Simulation summary

- MgO in Fm-3m, F on O's site next to F on O's site, charge 0, atom: F with 4 Mg at 1.92 to 2.34 Å, part of the defect: PBEsol ΔSCF on r2SCAN geometries (remark: such values missed their lab check, which had only other elements) F 1s core-level binding energy shift relative to substitutional F on the O site in charge state +1 -1.89 eV
- AlN(0001) slab with a mixed top termination of 75% Al–NH₂ and 25% Al–NH₃, F atom (in C4HF5; bonded to C; F-C 1.32 Å; one of 2 alike) of reacted hexafluorobutadiene (split into C4HF5 (with H from the slab, on N) and F (with no bond to the surface)), coverage = 1.00/nm2: HSE06 ΔSCF on r2SCAN+rVV10 geometries (remark: not checked against measurements; the slab has an unscreened polarization field; other products may be lower) ΔE_B(F 1s) relative to gas-phase C₄F₆, F bonded to C at 1.31 Å -2.92 eV